Relaxed structures from a DFT study of these cases:
- C on O's site with added H near the interface of amorphous Al2O3 on amorphous In3GaZn2O8
- C on O's site near the interface of amorphous Al2O3 on amorphous In3GaZn2O8

They can include metastable forms and reference structures, such as a clean host or a free molecule. Learned potentials proposed many of the starting structures, and made any amorphous part.

A periodic cell (Al52CGa10In30O157Zn20, charge +6), relaxed in HSE06:
270
Lattice="11 0 0 0 11 0 0 0 26.1985" pbc="T T T"
O 0.347 10.01 0.271
O 7.595 9.43 0.362
In 8.279 3.478 0.471
In 2.629 3.831 0.617
O 5.596 7.177 0.64
Zn 6.871 0.179 0.792
Zn 3.578 0.366 0.775
Ga 5.842 5.315 1.046
O 9.139 5.202 1.093
In 0.013 6.039 1.096
In 3.529 7.442 1.105
O 6.064 3.211 1.169
O 1.383 7.645 1.183
In 9.447 9.071 1.177
O 3.956 5.231 1.414
Zn 0.111 2.513 1.581
O 9.27 2.299 1.842
O 3.301 9.687 1.761
O 3.349 2.088 1.923
Zn 1.377 9.618 1.98
O 1.046 4.176 2.193
O 5.844 0.109 2.513
O 9.8 7.458 2.499
O 0.863 0.89 2.568
In 5.444 2.14 2.764
O 6.602 5.658 2.802
O 8.984 10.444 2.752
Zn 8.586 5.81 2.853
O 4.046 7.3 3.163
Ga 2.35 1.624 3.417
Zn 4.277 5.167 3.369
In 4.461 9.486 3.475
Ga 10.45 0.155 3.572
Zn 9.034 2.702 3.688
O 0.405 9.502 3.756
O 7.286 1.94 3.937
O 4.767 3.448 4.217
In 0.764 4.54 4.239
O 9.622 4.501 4.161
O 6.276 8.937 4.198
In 7.36 10.714 4.199
Ga 10.312 7.905 4.292
O 3.248 0.279 4.357
Zn 2.582 7.182 4.436
O 0.691 6.652 4.482
In 6.459 6.919 4.575
O 1.774 2.699 4.821
O 2.795 5.277 4.752
O 10.204 1.443 4.858
O 8.619 7.164 4.942
Zn 1.768 9.973 5.103
O 3.257 8.796 5.282
In 6.428 2.806 5.601
O 6.86 4.902 5.654
O 8.682 10.222 5.83
O 6.21 0.49 5.899
Zn 4.246 0.524 6
In 3.322 3.842 6.024
In 8.938 5.057 6.075
O 10.741 8.305 6.245
O 5.301 6.985 6.35
Zn 1.139 1.65 6.413
O 4.612 2.363 6.633
Zn 0.683 6.617 6.606
In 9.362 0.944 6.738
O 1.084 10.737 6.689
O 8.258 2.847 6.792
O 0.049 4.809 6.756
In 8.693 8.409 6.931
In 4.06 8.353 7.191
Zn 5.934 5.442 7.286
O 2.143 2.926 7.574
O 8.69 6.43 7.579
O 1.945 7.709 7.702
Ga 0.661 9.236 7.727
O 4.232 10.466 7.746
In 6.383 10.895 7.891
O 4.152 4.721 7.99
O 6.894 8.893 7.991
O 10.853 1.7 8.08
In 0.353 3.7 8.536
O 8.28 0.644 8.556
In 3.958 2.556 8.61
O 9.99 9.117 8.672
In 7.67 2.768 8.813
O 6.699 4.665 8.979
O 5.783 1.612 9.069
Zn 8.378 5.699 9.272
Zn 0.886 0.67 9.384
O 4.247 8.275 9.381
O 1.497 9.816 9.392
O 9.427 4.015 9.542
Zn 2.2 7.486 9.627
In 3.485 10.244 9.802
In 4.734 5.233 9.912
In 6.497 8.288 9.899
O 2.769 1.275 10.045
O 1.544 3.87 10.327
Ga 10.019 8.207 10.261
O 8.403 7.274 10.44
In 8.567 0.058 10.542
O 0.435 7.079 10.501
O 4.413 3.335 10.662
O 6.649 10.206 10.703
O 7.799 2.021 10.918
O 5.864 6.569 10.945
O 10.642 1.016 10.984
O 3.03 6.222 10.998
Zn 5.809 1.908 11.053
Ga 2.741 2.763 11.228
In 8.982 3.526 11.563
In 1.086 5.476 11.633
O 9.678 9.547 11.568
O 3.663 9.579 11.858
In 4.359 7.449 12.123
C 10.881 0.967 12.246
Zn 7.626 6.709 12.21
O 10.755 3.917 12.361
O 1.128 0.761 12.626
O 7.77 4.809 12.588
Zn 5.771 10.27 12.586
O 5.338 1.135 12.713
O 6.115 8.335 12.785
O 9.959 1.131 13.068
O 2.87 2.963 13.071
Ga 9.795 9.045 13.339
In 2.429 9.306 13.445
O 8.621 7.673 13.623
O 0.752 5.79 13.729
O 0.553 8.554 13.777
O 3.342 7.451 13.884
Ga 1.745 1.878 14.015
Al 10.791 4.353 14.046
Ga 5.969 1.943 14.21
O 5.677 3.785 14.157
Al 7.48 4.274 14.26
O 7.785 2.432 14.393
Zn 3.851 4.162 14.425
O 6.446 10.47 14.644
In 6.955 8.439 14.665
O 0.715 3.115 14.802
O 9.315 4.654 14.892
Al 0.672 7.116 14.856
O 9.515 10.053 14.897
In 9.091 1.092 15.298
O 7.158 5.713 15.363
O 2.883 9.371 15.464
O 1.752 0.995 15.651
O 3.977 5.657 15.83
O 10.184 7.276 15.834
Al 3.555 7.555 15.756
O 5.266 1.538 15.95
Al 8.861 6.046 15.945
O 5.484 7.632 15.979
O 1.863 6.787 16.064
Al 6.175 0.028 16.29
O 2.968 3.384 16.273
Al 9.722 8.96 16.309
Al 5.677 5.807 16.417
Al 1.871 10.416 16.386
Al 1.103 2.601 16.547
O 8.038 8.391 16.6
O 10.308 2.078 16.683
Al 2.327 5.135 16.671
O 7.823 0.387 16.841
Al 4.539 2.796 17.028
O 0.293 9.732 16.956
O 0.626 4.31 17.101
O 5.694 4.136 17.234
O 5.499 9.803 17.342
Al 9.729 3.579 17.469
O 8.838 5.141 17.477
Al 6.5 8.229 17.52
O 3.644 7.878 17.756
O 8.036 2.874 17.915
O 6.546 6.382 17.973
O 2.736 10.576 17.953
Al 7.227 4.452 18.127
Al 4.089 9.468 18.327
Al 7.889 1.21 18.408
O 1.399 2.258 18.393
O 2.496 5.351 18.405
O 4.163 2 18.54
Al 0.63 9.589 18.719
Al 2.647 7.013 18.933
Al 2.595 1.089 18.996
Al 1.023 4.457 19.041
O 6.439 0.583 19.19
O 10.318 3.472 19.195
O 1.267 8.053 19.17
O 6.752 8.522 19.259
O 10.023 9.094 19.293
O 9.354 0.843 19.355
Al 10.908 1.769 19.474
O 10.96 5.799 19.454
O 0.875 0.119 19.567
Al 7.152 6.794 19.726
O 7.486 4.756 19.866
Al 9.374 5.065 20.012
Al 10.569 7.454 19.976
Al 5.102 1.536 20.06
O 8.856 6.827 20.076
O 4.458 9.405 20.103
Al 6.327 9.974 20.334
Al 9.404 10.356 20.334
O 3.404 6.793 20.5
O 3.351 0.894 20.564
O 1.857 4.24 20.762
O 5.886 6.37 20.894
O 5.937 2.824 21.011
O 7.912 10.217 21.115
O 0.546 1.873 21.154
Al 4.787 7.736 21.311
O 5.556 0.353 21.432
Al 6.101 4.626 21.371
Al 0.95 0.162 21.539
O 9.791 4.638 21.65
Al 2.92 5.466 21.563
O 2.058 9.794 21.586
Al 3.787 10.421 21.585
O 0.086 7.452 21.661
O 10.385 10.413 21.759
O 6.106 8.801 21.939
Al 1.401 3.079 22.034
O 4.326 4.564 22.19
Al 6.519 1.656 22.364
Al 1.665 8.137 22.409
Al 0.068 5.746 22.536
O 3.607 8.271 22.589
O 8.176 2.266 22.729
O 1.853 6.265 22.715
Al 7.487 9.562 22.701
O 7.163 4.84 22.85
O 2.754 2.428 23.023
Al 8.79 4.065 23.003
O 0.608 4.007 23.249
O 1 0.443 23.42
O 3.956 10.906 23.355
Al 4.139 3.404 23.527
O 8.929 8.884 23.499
Al 10.395 9.969 23.455
O 6.999 0.077 23.599
O 5.58 2.38 23.719
O 9.815 5.864 23.804
Al 2.626 0.877 23.9
O 0.708 8.797 23.893
O 5 6.442 24.081
Al 4.151 7.916 24.224
Al 8.565 1.506 24.309
Al 6.539 5.756 24.253
Al 9.236 7.36 24.434
Al 5.391 10.818 24.39
O 9.829 0.283 24.604
O 9.34 3.331 24.627
O 5.412 9.102 24.831
Al 0.09 3.752 24.887
O 7.549 7.099 24.87
O 4.017 3.387 25.312
Al 0.51 0.557 25.393
O 2.822 8.047 25.364
O 2.315 0.565 25.564
Al 5.713 2.618 25.603
O 6.593 4.59 25.584
Al 1.038 8.408 25.643
O 7.48 1.767 25.704
O 1.033 4.889 25.847
O 10.271 7.704 25.845
Al 6.569 8.21 25.845
O 5.194 0.769 25.884
O 0.442 2.285 25.852

A periodic cell (Al52CGa10In30O157Zn20, charge +6), relaxed in HSE06:
270
Lattice="11 0 0 0 11 0 0 0 26.1985" pbc="T T T"
O 0.345 10.027 0.276
In 8.286 3.497 0.444
O 7.58 9.438 0.373
In 2.629 3.847 0.604
O 5.586 7.187 0.661
Zn 6.863 0.192 0.8
Zn 3.587 0.367 0.765
O 9.145 5.221 1.077
Ga 5.837 5.321 1.059
In 0.018 6.047 1.082
In 3.515 7.446 1.118
O 6.071 3.229 1.172
O 1.366 7.663 1.194
In 9.438 9.089 1.179
O 3.953 5.232 1.432
Zn 0.115 2.54 1.579
O 9.272 2.335 1.845
O 3.287 9.707 1.774
O 3.363 2.099 1.9
Zn 1.362 9.633 1.992
O 1.029 4.224 2.184
O 5.838 0.146 2.522
O 9.778 7.487 2.528
O 0.847 0.909 2.573
O 8.975 10.498 2.725
In 5.459 2.178 2.778
O 6.622 5.678 2.805
Zn 8.591 5.828 2.832
O 3.966 7.297 3.184
Ga 2.376 1.609 3.374
Zn 4.218 5.175 3.398
In 4.4 9.468 3.51
Ga 10.431 0.172 3.578
Zn 8.999 2.77 3.663
O 0.393 9.531 3.788
O 7.305 1.96 3.974
O 4.783 3.472 4.236
O 9.604 4.534 4.165
In 0.747 4.583 4.235
O 6.237 8.94 4.179
In 7.319 10.719 4.182
Ga 10.287 7.941 4.318
O 3.217 0.279 4.382
Zn 2.509 7.172 4.498
O 0.616 6.662 4.582
In 6.464 6.924 4.565
O 1.813 2.749 4.725
O 2.763 5.271 4.785
O 10.31 1.47 4.92
O 8.598 7.227 5.006
Zn 1.719 9.997 5.176
O 3.18 8.795 5.298
In 6.41 2.803 5.639
O 6.9 4.912 5.689
O 8.749 10.215 5.69
O 6.238 0.498 5.935
Zn 4.262 0.501 6.021
Zn 1.022 1.681 6.136
In 3.238 3.812 6.067
In 8.961 4.993 6.125
O 5.244 6.969 6.277
O 10.756 8.409 6.299
O 4.569 2.361 6.638
In 9.299 0.931 6.697
O 0.101 4.625 6.743
O 8.31 2.874 6.785
Zn 0.446 6.565 6.766
O 1.132 10.832 6.811
In 8.703 8.426 6.893
Zn 5.83 5.441 7.241
In 3.969 8.276 7.184
O 2.031 2.637 7.593
O 9.189 6.458 7.602
O 1.859 7.623 7.716
O 4.228 10.379 7.683
Ga 0.716 9.218 7.775
O 4.057 4.71 7.953
O 6.986 8.794 8.009
In 6.328 10.801 7.955
O 8.215 0.555 8.409
O 10.671 1.494 8.458
In 0.315 3.56 8.603
In 4.047 2.598 8.651
Zn 1.459 0.72 8.803
In 7.696 2.808 8.807
O 10.067 9.322 8.803
O 6.712 4.776 8.875
O 5.906 1.717 8.99
Zn 8.416 5.732 9.189
O 4.251 8.033 9.295
O 1.719 9.776 9.341
O 9.394 4.008 9.564
Zn 2.17 7.557 9.67
In 4.657 5.335 9.888
In 6.419 8.275 9.927
In 3.72 10.176 9.877
In 9.537 0.217 9.972
O 2.97 1.254 10.018
O 1.552 3.83 10.324
Ga 9.978 8.202 10.296
O 5.84 10.281 10.251
O 8.351 7.301 10.385
O 0.382 7.067 10.494
O 4.411 3.444 10.599
O 8.133 1.741 10.765
Zn 6.184 1.247 10.882
O 2.98 6.261 11.044
O 5.855 6.537 11.034
O 0.162 0.964 11.183
Ga 2.832 2.76 11.209
O 9.682 9.606 11.509
In 8.997 3.363 11.601
In 1.064 5.454 11.614
O 3.618 9.527 11.937
Zn 7.654 6.605 12.143
In 4.341 7.43 12.203
C 0.122 0.857 12.437
O 10.742 3.928 12.352
O 5.433 1.153 12.624
O 7.814 4.728 12.559
O 6.104 8.456 12.694
Zn 5.463 10.266 12.781
O 1.27 0.466 13.035
O 10.131 1.149 13.135
O 2.923 2.922 13.075
Ga 9.749 9.064 13.268
In 2.293 9.34 13.449
O 8.584 7.668 13.525
O 0.79 5.737 13.748
O 0.472 8.487 13.742
O 3.288 7.475 13.916
Al 10.812 4.309 14.045
Ga 1.889 1.865 14.135
Ga 5.987 1.971 14.148
O 5.7 3.805 14.162
Al 7.506 4.264 14.245
O 7.814 2.416 14.332
Zn 3.871 4.2 14.402
In 6.955 8.437 14.606
O 6.34 10.438 14.655
O 0.73 3.066 14.804
Al 0.656 7.083 14.841
O 9.33 4.622 14.899
O 9.475 10.039 14.852
In 9.122 1.091 15.272
O 7.172 5.719 15.337
O 2.845 9.391 15.462
O 1.824 1.041 15.801
O 3.973 5.679 15.816
O 10.156 7.262 15.808
Al 3.53 7.58 15.755
O 5.257 1.565 15.895
Al 8.866 6.02 15.94
O 5.484 7.65 15.946
O 1.839 6.799 16.077
Al 6.142 0.047 16.281
O 2.969 3.413 16.258
Al 9.71 8.955 16.267
Al 5.679 5.825 16.392
Al 1.862 10.419 16.419
Al 1.093 2.612 16.575
O 8.021 8.425 16.567
O 10.302 2.072 16.702
Al 2.323 5.15 16.66
O 7.801 0.414 16.802
O 0.265 9.741 16.948
Al 4.536 2.809 16.998
O 0.61 4.317 17.097
O 5.688 4.152 17.218
O 5.476 9.823 17.345
Al 9.714 3.578 17.47
O 8.83 5.144 17.481
Al 6.493 8.252 17.492
O 3.643 7.879 17.751
O 8.02 2.882 17.906
O 6.544 6.4 17.95
O 2.706 10.552 17.997
Al 7.213 4.46 18.121
Al 4.08 9.464 18.338
Al 7.884 1.212 18.382
O 1.397 2.31 18.437
O 2.492 5.351 18.398
O 4.163 1.993 18.507
Al 0.62 9.603 18.716
Al 2.634 7.015 18.922
Al 2.587 1.105 18.991
Al 1.024 4.449 19.037
O 6.439 0.59 19.18
O 10.293 3.482 19.2
O 1.258 8.062 19.159
O 6.745 8.539 19.239
O 10.021 9.104 19.303
O 9.339 0.853 19.35
Al 10.891 1.785 19.486
O 10.967 5.799 19.463
O 0.854 0.14 19.567
Al 7.145 6.811 19.705
O 7.47 4.769 19.859
Al 5.102 1.548 20.039
Al 9.37 5.073 20.003
Al 10.568 7.461 19.969
O 8.852 6.834 20.054
O 4.455 9.412 20.111
Al 6.326 9.984 20.325
Al 9.4 10.368 20.333
O 3.392 6.808 20.493
O 3.353 0.916 20.555
O 1.859 4.246 20.762
O 5.88 6.391 20.882
O 5.925 2.841 20.999
O 7.908 10.221 21.113
O 0.53 1.885 21.167
Al 4.775 7.754 21.303
O 5.555 0.369 21.423
Al 6.096 4.647 21.357
Al 0.939 0.175 21.543
Al 2.912 5.48 21.558
O 2.057 9.814 21.588
Al 3.786 10.447 21.578
O 9.773 4.657 21.651
O 0.078 7.469 21.659
O 10.375 10.428 21.765
O 6.096 8.813 21.942
Al 1.401 3.09 22.033
O 4.324 4.585 22.188
Al 6.506 1.677 22.348
Al 1.66 8.147 22.406
Al 0.057 5.76 22.532
O 3.596 8.269 22.594
O 8.166 2.272 22.721
O 1.843 6.275 22.711
Al 7.483 9.568 22.697
O 7.153 4.852 22.846
O 2.754 2.441 23.025
Al 8.775 4.065 22.994
O 0.599 4.018 23.24
O 0.997 0.457 23.427
O 3.957 10.919 23.352
Al 4.139 3.421 23.521
O 8.921 8.89 23.501
Al 10.386 9.973 23.456
O 7.004 0.087 23.603
O 5.579 2.394 23.714
O 9.82 5.881 23.814
Al 2.625 0.89 23.9
O 0.704 8.809 23.895
O 4.99 6.447 24.107
Al 4.139 7.921 24.23
Al 8.54 1.49 24.297
Al 6.533 5.765 24.254
Al 9.227 7.37 24.441
Al 5.391 10.824 24.387
O 9.821 0.288 24.604
O 9.332 3.342 24.618
O 5.4 9.11 24.837
Al 0.082 3.766 24.876
O 7.54 7.109 24.879
O 4.022 3.403 25.308
Al 0.506 0.572 25.387
O 2.814 8.056 25.378
O 2.313 0.583 25.565
Al 5.714 2.631 25.601
O 6.593 4.601 25.586
Al 1.031 8.428 25.647
O 7.477 1.777 25.705
O 1.038 4.899 25.832
O 5.195 0.779 25.879
O 0.432 2.3 25.851
O 10.261 7.724 25.854
Al 6.554 8.216 25.854

A periodic cell (Al52CGa10In30O157Zn20, charge +4), relaxed in HSE06:
270
Lattice="11 0 0 0 11 0 0 0 26.1985" pbc="T T T"
O 0.315 10.135 0.195
O 7.533 9.472 0.27
In 8.297 3.486 0.35
O 5.587 7.158 0.63
Zn 3.569 0.344 0.706
In 2.608 3.743 0.651
Zn 6.804 0.191 0.787
Ga 5.763 5.274 1.025
O 9.218 5.131 1.138
In 3.513 7.49 1.087
O 1.359 7.811 1.147
In 9.392 9.24 1.1
O 6.014 3.2 1.151
In 10.921 6.293 1.204
O 3.881 5.238 1.405
Zn 0.062 2.365 1.507
O 3.307 9.684 1.712
O 3.413 1.991 1.844
O 9.214 2.277 1.761
Zn 1.363 9.791 1.924
O 9.44 7.548 2.376
O 5.857 0.118 2.499
O 1.357 3.481 2.471
O 0.867 0.749 2.573
O 8.889 10.541 2.7
In 5.361 2.139 2.772
O 6.508 5.651 2.805
Zn 8.45 5.741 2.778
O 3.994 7.302 3.17
Ga 2.272 1.763 3.34
Zn 4.158 5.21 3.369
In 4.313 9.6 3.521
Ga 10.394 0.115 3.566
Zn 8.982 2.668 3.599
O 0.575 6.482 3.585
O 0.238 9.414 3.612
O 7.213 1.983 3.922
O 9.561 4.462 4.133
Ga 10.215 7.736 4.069
O 4.69 3.526 4.21
In 0.704 4.446 4.249
Zn 2.355 7.152 4.226
In 7.305 10.737 4.179
O 3.431 0.457 4.265
O 6.119 9.016 4.294
In 6.35 6.977 4.506
O 10.129 1.436 4.802
O 2.622 5.32 4.824
O 8.506 7.118 4.934
O 1.759 2.611 4.953
O 3.007 8.757 5.236
Zn 1.245 9.485 5.26
In 6.43 2.838 5.6
O 6.838 4.922 5.696
O 8.741 10.21 5.77
O 10.841 8.081 5.87
O 6.287 0.534 5.959
Zn 4.295 0.568 5.961
In 3.266 3.821 5.988
In 8.91 5.008 6.038
O 5.23 7.022 6.31
Zn 1.247 1.539 6.491
O 4.642 2.42 6.625
In 9.4 0.939 6.724
O 0.118 4.73 6.651
O 0.93 10.647 6.722
O 8.3 2.868 6.779
In 8.777 8.395 6.8
Zn 0.347 6.601 7.004
In 3.947 8.377 7.107
Zn 5.808 5.461 7.239
O 9.209 6.441 7.546
O 2.198 2.879 7.633
O 4.252 10.47 7.727
O 1.807 7.738 7.82
In 6.441 10.862 7.922
O 4.118 4.762 8.028
O 7.012 8.848 7.957
Ga 0.774 9.335 8.001
O 10.897 1.701 8.085
In 0.39 3.703 8.506
O 8.345 0.635 8.572
In 4.03 2.587 8.606
O 10.072 8.967 8.59
In 7.715 2.789 8.793
O 6.757 4.751 8.886
O 5.842 1.638 9.05
Zn 8.44 5.746 9.152
O 4.21 8.254 9.29
Zn 0.96 0.835 9.495
O 9.464 4.052 9.504
O 1.532 9.967 9.557
Zn 2.279 7.405 9.703
In 4.78 5.291 9.915
In 6.53 8.302 9.87
In 3.567 10.246 9.856
O 2.85 1.314 10.08
O 1.54 3.937 10.305
Ga 10.039 8.173 10.268
O 8.419 7.253 10.392
O 0.464 7.044 10.529
In 8.607 0.134 10.633
O 4.481 3.392 10.645
O 6.666 10.235 10.627
O 7.832 2.119 10.887
O 5.866 6.639 10.939
O 10.687 1.13 11.012
Zn 5.854 1.956 11.047
O 3.076 6.198 11.074
Ga 2.788 2.862 11.176
In 8.988 3.659 11.54
O 9.719 9.534 11.522
In 1.118 5.478 11.742
O 3.734 9.565 11.875
Zn 7.63 6.757 12.217
In 4.386 7.466 12.216
C 10.816 1.21 12.296
O 10.741 3.962 12.416
O 7.704 4.843 12.564
Zn 5.74 10.264 12.583
O 5.386 1.139 12.664
O 6.18 8.353 12.787
O 9.775 1.018 12.965
O 2.693 2.903 12.981
Ga 9.901 9.035 13.327
Ga 1.38 1.677 13.545
O 8.667 7.696 13.576
In 2.505 9.406 13.609
O 0.612 8.405 13.683
O 0.927 5.618 13.884
O 3.341 7.493 13.926
O 5.626 3.76 14.105
Ga 5.972 1.918 14.201
Al 10.865 4.227 14.161
Al 7.449 4.261 14.239
O 1.708 0.114 14.411
O 7.779 2.436 14.39
Zn 3.771 4.052 14.415
O 6.411 10.502 14.638
In 7.049 8.508 14.672
O 0.636 2.785 14.78
O 9.326 4.621 14.844
Al 0.732 7.071 14.87
O 9.508 10.035 14.868
In 9.108 1.095 15.328
O 7.173 5.696 15.33
O 3.059 9.32 15.665
O 3.998 5.703 15.815
O 10.196 7.246 15.786
Al 3.6 7.574 15.826
O 5.25 1.554 15.916
Al 8.889 6.01 15.897
O 5.565 7.655 15.956
O 1.884 6.838 16.135
O 2.965 3.472 16.19
Al 1.902 10.52 16.237
Al 6.131 0.039 16.299
Al 9.79 8.947 16.303
Al 5.688 5.831 16.39
Al 1.092 2.619 16.579
O 8.079 8.433 16.602
Al 2.321 5.166 16.658
O 7.788 0.413 16.826
O 10.283 2.073 16.78
O 1.98 1.14 16.852
O 0.58 4.334 16.939
O 0.335 9.716 16.86
Al 4.514 2.838 16.957
O 5.688 4.165 17.206
O 8.829 5.159 17.442
O 5.488 9.807 17.366
Al 9.706 3.604 17.495
Al 6.524 8.238 17.504
O 3.806 7.724 17.827
O 7.984 2.904 17.892
O 6.582 6.389 17.963
Al 7.218 4.493 18.116
O 2.603 10.259 18.144
Al 4.076 9.372 18.328
Al 7.865 1.243 18.39
O 4.142 2.02 18.436
O 2.494 5.29 18.406
Al 0.833 9.625 18.619
Al 2.485 1.116 18.702
O 1.364 2.604 18.716
Al 2.676 6.947 18.934
Al 1.089 4.39 19.142
O 1.308 8.007 19.129
O 6.411 0.602 19.165
O 10.165 3.526 19.246
O 6.798 8.539 19.241
O 10.143 9.112 19.21
O 9.303 0.891 19.366
O 0.804 0.234 19.496
Al 10.85 1.861 19.529
O 0.009 5.761 19.484
Al 7.196 6.815 19.71
O 7.49 4.791 19.874
Al 10.656 7.465 19.912
Al 5.017 1.551 19.952
Al 9.408 5.08 20.061
O 8.909 6.848 20.058
O 4.502 9.374 20.115
Al 9.448 10.344 20.233
Al 6.344 9.998 20.292
O 3.312 0.883 20.386
O 3.414 6.779 20.518
O 5.871 2.868 20.925
O 1.836 4.31 20.889
O 5.905 6.413 20.878
O 7.947 10.214 21.054
O 0.446 1.921 21.24
Al 6.084 4.669 21.325
Al 4.794 7.783 21.272
Al 0.947 0.203 21.421
O 5.532 0.393 21.392
O 2.056 9.831 21.531
Al 3.764 10.483 21.474
Al 2.933 5.51 21.634
O 0.153 7.449 21.621
O 10.407 10.407 21.682
O 9.773 4.685 21.751
O 6.132 8.814 21.934
Al 1.367 3.102 22.095
Al 6.424 1.735 22.248
O 4.342 4.587 22.212
Al 1.692 8.168 22.383
Al 0.137 5.791 22.583
O 3.613 8.284 22.565
Al 7.543 9.531 22.627
O 8.112 2.198 22.706
O 7.15 4.813 22.823
O 1.909 6.332 22.795
O 2.762 2.404 22.982
Al 8.716 3.926 22.953
O 0.695 4.078 23.345
O 3.944 10.899 23.289
O 0.972 0.434 23.393
O 8.977 8.889 23.441
Al 10.445 9.998 23.378
Al 4.117 3.405 23.515
O 7.021 0.007 23.603
O 5.56 2.378 23.679
Al 2.613 0.857 23.848
O 0.73 8.83 23.863
O 10.099 6.009 23.974
O 5.016 6.441 24.094
Al 8.335 1.229 24.218
Al 6.555 5.747 24.232
Al 4.125 7.891 24.192
Al 5.367 10.767 24.329
Al 9.28 7.423 24.444
O 9.78 0.277 24.521
O 9.287 3.532 24.604
O 7.578 7.099 24.832
O 5.37 9.075 24.811
Al 0.009 3.971 24.943
Al 0.466 0.651 25.283
O 4.001 3.394 25.297
O 2.811 8.064 25.342
O 2.287 0.647 25.521
Al 5.678 2.595 25.587
O 6.584 4.596 25.579
Al 1.033 8.503 25.618
O 7.44 1.758 25.654
O 5.171 0.745 25.808
O 0.361 2.362 25.774
Al 6.545 8.188 25.804
O 10.237 7.849 25.88
O 0.948 4.898 26.159
